Simulation summary

LDA predicts that HfO₂, polar orthorhombic phase (Pca21) (film orientation (111), biaxial strain -2%, switching mode uniform, path via tetragonal) (remark: not checked against measurements) has a switching barrier of 67.0 meV per formula unit and a spontaneous polarization (half the charge switched along c) of 60.7 μC/cm². LDA predicts that polar orthorhombic (Pca21) Hf0.5Zr0.5O2 with Mg on 6.25% of the cation sites and compensating vacancies on 3.12% of the O sites (stress-free, one quasi-random Hf15Zr15Mg2O62 cell, lowest unconstrained path found for polarization reversal in 32 formula units) (remark: not checked against measurements) has a switching barrier of 20.7 meV per formula unit. RPA@r²SCAN on r²SCAN+rVV10 geometries predicts that ZrO₂, polar orthorhombic phase (Pca21) (film orientation (001), biaxial strain -3%, switching mode uniform, path via tetragonal) (remark: not checked against measurements) has a switching barrier of 48.0 meV per formula unit. HSE06 on r²SCAN+rVV10 geometries predicts that polar orthorhombic (Pca21) Hf0.5Zr0.5O2 ((001) film at +3% biaxial strain, one quasi-random Hf16Zr16O64 cell, uniform polarization reversal with oxygen crossing the cation planes, through Pbcm) (remark: not checked against measurements) has a switching barrier of 203.7 meV per formula unit. r²SCAN+rVV10 gives Pca2₁ HfO₂ with 12.5% In on cation sites, compensated by vacancies on 3.12% of O sites (stress-free, single Hf₂₈In₄O₆₂ special quasirandom structure, lowest-barrier path found without constraints for polarization reversal in 32 formula units) (remark: not checked against measurements; the saddle is unconfirmed; may be too low) a switching barrier of 42.9 meV per formula unit. HSE06 on r²SCAN+rVV10 geometries predicts that Pca2₁ ZrO₂ with 6.25% Y on cation sites, compensated by vacancies on 1.56% of O sites (biaxially strained (+1%) (111) film, single Zr₃₀Y₂O₆₃ SQS, coherent polarization reversal by exchange of the polar and nonpolar spacer layers) (remark: not checked against measurements) has a switching barrier of 24.9 meV per formula unit. r2SCAN predicts that wurtzite Al₀.₇₅Sc₀.₂₅N doped with 8.33% B on the cation sites ((0001) film, in-plane biaxial strain -1%, a single quasi-random Al₃₂Sc₁₂B₄N₄₈ configuration, best (lowest) unconstrained path found for reversing P in 48 f.u.) (remark: not checked against measurements) has a switching barrier of 59.9 meV per formula unit. LDA gives Gd,Si-codoped polar orthorhombic (Pca2_1) ZrO₂ with Gd on 6.25% and Si on 3.12% of the cation sites and compensating vacancies on 1.56% of the O sites (0 GPa, one Zr₂₉Gd₂SiO₆₃ quasirandom supercell, spatially uniform +P to −P switching, cross-plane oxygen motion through Pbcm) (remark: not checked against measurements) a switching barrier of 117.0 meV per formula unit, an energy of the reversed state relative to the start, with the dopants left in place of 11.5 meV per formula unit and a spontaneous polarization (half the charge switched along c) of 72.1 μC/cm². PBEsol predicts that polar orthorhombic (Pca21) HfO2 with Ba on 3.12% of the cation sites and compensating vacancies on 1.56% of the O sites ((111) film at -2% biaxial strain, one quasi-random Hf31BaO63 cell, lowest unconstrained path found for polarization reversal in 32 formula units) (remark: not checked against measurements) has a switching barrier of 26.7 meV per formula unit. r²SCAN+rVV10 predicts that wurtzite AlN co-doped with Zn (25% of cation sites) and Ti (25% of cation sites) (stress-free, single Al₂₄Zn₁₂Ti₁₂N₄₈ special quasirandom structure, lowest-barrier path found without constraints for polarization reversal in 48 formula units) (remark: not checked against measurements; may be too low) has a switching barrier of 77.6 meV per formula unit. LDA gives wurtzite GaN doped with 16.7% Lu on the cation sites ((0001) film, in-plane biaxial strain -2%, a single quasi-random Ga₄₀Lu₈N₄₈ configuration, best (lowest) unconstrained path found for reversing P in 48 f.u.) (remark: not checked against measurements) a switching barrier of 107.3 meV per formula unit. PBEsol predicts that wurtzite Al₀.₇₅Sc₀.₂₅N doped with 8.33% Ga on the cation sites (0 GPa, one Al₃₂Sc₁₂Ga₄N₄₈ quasirandom supercell, spatially uniform +P to −P switching through P6_3/mmc) (remark: not checked against measurements) has a switching barrier of 106.4 meV per formula unit and an energy of the reversed state relative to the start, with the dopants left in place of 4.5 meV per formula unit.